## amorphous multicomponent oxide with In, Ga and Zn cations in a mole ratio of 2:1:2, Ga atom (bonded to 4 O; 2.31 Å from the defect) at an O vacancy holding one H (charge +1; as H on metal; the missing O was bonded to 2 Ga and 1 Zn; nearest metals Ga at 1.8 Å, Zn at 2.1 Å, Ga at 2.3 Å, Zn at 2.9 Å and In at 3.2 Å)
r²SCAN results
remark: not checked against measurements; a learned potential made the glass; without the cell's charged background, about 0.2 eV higher per unit of positive charge; with the core hole its sign may differ
initial-state Ga 1s binding energy relative to the average for gallium in the defect-free film: 0.07 eV
initial-state chemical shift of the Ga 1s XPS binding energy from the same atom's defect-free value: 0.12 eV

## the reaction HI* → H* + I* on Al/Ni-terminated NiAl(110) precovered with 10.7 O per nm², 0.94 nm² cell
harmonic transition-state theory on RPBE//rev-vdW-DF2 results
remark: the surface itself rearranges; any barrier to entering the layer is left out; the saddle is mainly another motion than the bond's breaking
log₁₀ of the reaction probability per gas-surface collision at 300 °C, without blocking by the layer: -4.4

## the reaction H2* → 2 H* on Mo(321) precovered with 10.8 F per nm², 1.11 nm² cell
optB88-vdW//rev-vdW-DF2 results
remark: the same calculation in rev-vdW-DF2 missed its lab check on clean surfaces' barriers; it binds differently on the clean surface
TS energy shift, covered minus clean surface, gas-referenced: 0.78 eV

## K single atom + V_S(top) + V_S(bottom), same column, in free-standing 1H-WS2 monolayer, where it lands
r2SCAN+rVV10 results
remark: this method missed its lab check
atom–sheet distance, measured from the sheet's mid-plane: 3.32 Å

## a-Al2O3 (7.2 OH/nm²), H2 adsorbed on a full inhibitor layer of methanesulfonic acid (bound by MeSO3H + OH* → CH3SO3* + H2O; 3.6 per nm²), 1.11 nm² cell
ωB97M-V//r2SCAN+rVV10 results
remark: r2SCAN+rVV10 missed its lab check on layers' densities and losses; one patch of a glass that a learned potential made; the reference surface relaxed to a lower form; the slab has a lower form
E_ads of the molecule (negative = bound): -0.09 eV

## single gas-phase pair of neutral F and W atoms, lowest electronic state found
scalar-relativistic r2SCAN results
ΔE from the lowest to the next-lowest electronic configuration found at R = 0.6 Å: 0.88 eV
ΔE from the lowest to the next-lowest electronic configuration found at R = 0.9 Å: 0.18 eV
ΔE from the lowest to the next-lowest electronic configuration found at R = 1.3 Å: 0.64 eV
ΔE from the lowest to the next-lowest electronic configuration found at R = 1.4 Å: 0.08 eV
ΔE from the lowest to the next-lowest electronic configuration found at R = 1.5 Å: 0.23 eV
ΔE from the lowest to the next-lowest electronic configuration found at R = 1.6 Å: 0.14 eV

## MeCHO adsorbed on amorphous Si3N4 with 4.3 NH2 and 4.3 NH per nm², coverage 0.86 per nm², intact
r2SCAN+rVV10 results
remark: one small patch, and a learned potential made the glass; the surface is metastable, as it has a lower form; at best metastable, as a reacted form is lower in r2SCAN+rVV10
E_def,surf: 1.55 eV
adsorbate deformation energy: 1.90 eV
adsorbate-slab interaction energy, excluding deformation energies: -4.22 eV
E_c^nl contribution to E_ads: -0.29 eV

## a-InGaO (In:Ga = 2:1), O atom (bonded to 4 In; 3.06 Å from the defect) at interstitial H (charge -1; as a hydroxyl; nearest metals In at 2.4 Å, In at 2.6 Å, In at 2.7 Å, In at 2.8 Å and Ga at 3.1 Å)
HSE06 on r2SCAN geometries results
remark: such values missed their lab check; a learned potential made the glass; metals trap two of the electrons, and in HSE06 such forms are almost never as stable as charge +1
C_Q (e²qQ/h) of ¹⁷O: -2.69 MHz

## gas-phase dissociative ionization e⁻ + Hf(MeCp)(NMe2)3 → Hf(MeCp)(NMe2)2⁺ + NMe2 + 2 e⁻
r2SCAN-D4//ωB97X-D3(BJ) results
remark: not checked against measurements
thermochemical reaction threshold ΔE(0 K): 8.85 eV

## Si, C–F defect pair (C(Si)–F(i)), charge 0, spin 1/2, about Cs symmetry, nucleus: F with 2 Si at 1.75 to 1.83 Å, part of the defect, 1.83 Å from the atom with the most spin
HSE results
remark: this charge is never the stable one; probably depends on the cell's size
spin density integrated over the atom's Voronoi cell: 0.021 electrons
l = 0 projected spin population in the atom's PAW sphere: 0.002 electrons
site-projected net spin of p character (PAW sphere): 0.002 electrons

## clean CoO(100), reaction Co* + BBr3(g) → [1 B in Co's place, with 1 Br adsorbed]* + CoBr2(g) at a top Co atom (originally bonded to 5 O), 1.42 nm² cell
HSE06-D3(BJ)//r2SCAN+rVV10 results
remark: not checked against measurements
energy of reaction for the conversion: -1.42 eV

## gas-phase dissociative ionization e⁻ + Si(vinyl)F3 → SiF3⁺ + C2H3 + 2 e⁻
r2SCAN-D4//ωB97X-D3(BJ) results
remark: not checked against measurements
thermochemical reaction threshold ΔE(0 K): 13.54 eV